{"compound": "ordered Hg0.2Zn0.8Te", "space_group": "I-4", "method": "Stillinger-Weber (force field)", "C44 [GPa]": 21.86, "highest phonon frequency at q = 0 for the cell used in the calculation [cm-1]": 274.0, "Hill-averaged Poisson ratio": 0.334, "aggregate compressional wave velocity V_P [km s⁻¹]": 3.491, "S-wave velocity of the polycrystalline material [km s⁻¹]": 1.744, "Debye temperature from elastic constants [K]": 188.8}
{"compound": "MgSnZn3O5", "space_group": "Imm2", "method": "SevenNet-l3i5 (machine-learned potential)", "cell volume per atom [Å3/atom]": 13.5}
{"compound": "CaZr2Pt2", "space_group": "I4/mmm", "method": "PBEsol", "remark": "without LO-TO splitting", "highest Γ-point phonon frequency [cm-1]": 232}
{"compound": "Cs2SeI4", "space_group": "I4/mmm", "method": "HISS", "cell volume per atom [Å3/atom]": 52.7}
{"compound": "ZnGaAsS", "space_group": "R3m", "system": "+2.25% (0001) biaxial strain, out-of-plane dimension fixed", "method": "r2SCAN", "strain energy per atom [meV/atom]": 11.30, "average in-plane stress (σ_xx + σ_yy)/2 (tensile > 0) [GPa]": 3.747}
{"compound": "KNa2POS3", "space_group": "Cm", "system": "at p = 1.5 GPa", "method": "r2SCAN", "remark": "without LO-TO splitting", "highest Γ-point phonon frequency [cm-1]": 1026}
{"compound": "SrZnO2 (strontium zinc oxide)", "space_group": "R-3m", "method": "vdW-DF", "remark": "without LO-TO splitting", "highest Γ-point phonon frequency [cm-1]": 708}
{"compound": "CsK2Nb3O9", "space_group": "P3m1", "method": "PET-OMat-S (machine-learned potential)", "remark": "doubtful: the cell and its end members may not have kept one structure", "ΔE_mix vs. R3m KNbO3 and R3m CsNbO3 [meV/atom]": 15.68}
{"compound": "Fe3Ni2", "space_group": "I4/mmm", "method": "PBEsol+DMFT", "largest paramagnetic-state d-shell local moment at long times [μB]": 2.041, "largest equal-time local magnetic moment of any d shell [μB]": 2.481}
{"compound": "Ba3PdO4", "space_group": "I4/mmm", "method": "PET-MAD-S 1.6 (machine-learned potential)", "G_VRH [GPa]": 26.87, "VRH Young's modulus [GPa]": 73.26, "C11 [GPa]": 202.2, "C12 [GPa]": 111.9, "C13 [GPa]": 28.23, "C33 [GPa]": 121.5}
{"compound": "ordered CdSe0.5Te0.5", "space_group": "P3m1", "method": "PBEsol", "remark": "without LO-TO splitting", "highest Γ-point phonon frequency [cm-1]": 190}
{"compound": "BaB2SiO6", "space_group": "R-3", "method": "TM", "CBM effective mass [m_e]": 1.16}
{"compound": "NbCr2C2", "space_group": "R-3m", "system": "-0.75% [1-100] uniaxial strain", "method": "HISS", "remark": "doubtful: this method may have relaxed the cell to another structure than the given one", "electronic DOS in a window of about ±0.2 eV centered on the Fermi energy [states/eV per atom]": 0.548, "strain energy per atom [meV/atom]": -13.81, "uniaxial stress (tension positive) [GPa]": -3.744}
{"compound": "Pb7Se4Te3", "space_group": "R3m", "method": "MACE-MPA-0 (machine-learned potential)", "C44 [GPa]": 30.85, "Hill-averaged Poisson ratio": 0.280, "aggregate compressional wave velocity V_P [km s⁻¹]": 2.973, "S-wave velocity of the polycrystalline material [km s⁻¹]": 1.644, "Debye temperature from elastic constants [K]": 171.1}
{"compound": "AsSeCl", "space_group": "P21/m", "method": "HSE06+D3(BJ)", "computed band gap [eV]": 1.41}
{"compound": "NbIrNiZn", "space_group": "I-4m2", "method": "LAK", "electronic DOS in a window of about ±0.2 eV centered on the Fermi energy [states/eV per atom]": 0.361, "average Fermi velocity [10⁵ m/s]": 2.125}